* Zn12Cd6Mg11GeSe30 [#1]: HSEsol calculated band gap 1.33 eV
* Ga2Mn5B2 [#64], (100) surface plane: r²SCAN vacuum work function 4.58 eV
* Ga2LiSbSe2 [#186]: G0W0 with spin-orbit coupling calculated band gap 2.16 eV
* Fe2MnB [#62]: r²SCAN bulk modulus B_0 197 GPa